Simulation summary

BaAlH5 (space group Pmn21), (010) surface by G0W0@r2SCAN, with the vacuum from r2SCAN → EA (G0W0) 2.75 eV, G0W0 ionization potential of the most stable surface 8.11 eV